Computed values

second intermediate in the aqueous cleavage of the Si-N bond of Si(OH)2-NH in the ring Si(OH)2NH(SiH2NH)3 (a cluster model of silicon nitride) by F⁻, 3 further explicit waters, etchant at 1 mol/L, associative path; at this point: adduct | B3LYP-D4/C-PCM | Si-N bond distance (bond to the leaving group) 1.728 angstrom | new-bond length d(Si–F) 1.827 angstrom | angle θ between the newly formed bond and the bond to the leaving group (LG) 86 deg
second transition state in the aqueous cleavage of the Si-N bond of Si(NH2)F2-NHSiH3 (a cluster model of silicon nitride) by F⁻, 3 further explicit waters, etchant at 1 mol/L, associative path; at this point: 2 H transfers | B3LYP-D4/C-PCM | Si-N bond distance (bond to the leaving group) 1.728 angstrom | imaginary frequency (absolute value) 656 cm⁻¹